First-principles data

HSE06, intrinsic part, bands filled at 300 K gives CaPtZn2 (No. 63) a spin Hall conductivity (HSE06) of 145 ħ/e S/cm and a collinear spin Hall conductivity from HSE06 with spins parallel to the spin current of 244 ħ/e S/cm.
HSE06, intrinsic part, bands filled at 300 K predicts that Hf2AlSi2 (No. 71) has a spin Hall conductivity (HSE06) of -658 ħ/e S/cm and a collinear spin Hall conductivity from HSE06 with spins parallel to the spin current of 450 ħ/e S/cm.
HSE06, intrinsic part, bands filled at 300 K predicts that Ca2PdPt2 (No. 71) has a spin Hall conductivity (HSE06) of 706 ħ/e S/cm and a collinear spin Hall conductivity from HSE06 with spins parallel to the spin current of 860 ħ/e S/cm.
HSE06, intrinsic part, bands filled at 300 K gives pyrite-type PtBi2 a spin Hall conductivity (HSE06) of 616 ħ/e S/cm and a collinear spin Hall conductivity from HSE06 with spins parallel to the spin current of 91 ħ/e S/cm.
HSE06, intrinsic part, bands filled at 300 K gives BiPd2Te3 (No. 164) a spin Hall conductivity (HSE06) of -154 ħ/e S/cm and a collinear spin Hall conductivity from HSE06 with spins parallel to the spin current of 81 ħ/e S/cm.
HSE06, intrinsic part, bands filled at 300 K gives YTe3 (Cmcm) a spin Hall conductivity (HSE06) of 95 ħ/e S/cm and a collinear spin Hall conductivity from HSE06 with spins parallel to the spin current of 130 ħ/e S/cm.
HSE06, intrinsic part, bands filled at 300 K gives ZrNbC2 (No. 166) a spin Hall conductivity (HSE06) of -199 ħ/e S/cm and a collinear spin Hall conductivity from HSE06 with spins parallel to the spin current of 62 ħ/e S/cm.
HSE06, intrinsic part, bands filled at 300 K gives 1T-SiTe2 a spin Hall conductivity (HSE06) of 95 ħ/e S/cm and a collinear spin Hall conductivity from HSE06 with spins parallel to the spin current of 57 ħ/e S/cm.
HSE06, intrinsic part, bands filled at 300 K predicts that Hf2MoGe2 (P4/mbm) has a spin Hall conductivity (HSE06) of -777 ħ/e S/cm and a collinear spin Hall conductivity from HSE06 with spins parallel to the spin current of 101 ħ/e S/cm.
HSE06, intrinsic part, bands filled at 300 K predicts that B2 CaPd has a spin Hall conductivity (HSE06) of 98 ħ/e S/cm and a collinear spin Hall conductivity from HSE06 with spins parallel to the spin current of 0 ħ/e S/cm.
HSE06, intrinsic part, bands filled at 300 K gives AuSi (No. 74) a spin Hall conductivity (HSE06) of -7 ħ/e S/cm and a collinear spin Hall conductivity from HSE06 with spins parallel to the spin current of 345 ħ/e S/cm.
HSE06, intrinsic part, bands filled at 300 K gives PdPtB (No. 43) a spin Hall conductivity (HSE06) of 16 ħ/e S/cm and a collinear spin Hall conductivity from HSE06 with spins parallel to the spin current of 244 ħ/e S/cm.